First-principles data

compound & system & theory & remark & E_ads for reactive adsorption from the gas phase (negative if exothermic) [eV] \\
\hline
Sn(NMe2)4 adsorbed on bare Si(100), with buckled dimers (p(2×2)) & coverage 0.85 per nm², reacted: split into SnC6H18N3 (on Si) and C2H6N (on Si), 1 Sn-N bond opened & RPBE-D3//r2SCAN+rVV10 & the same calculation in r2SCAN+rVV10 missed its lab check; other products may be lower & -5.40 \\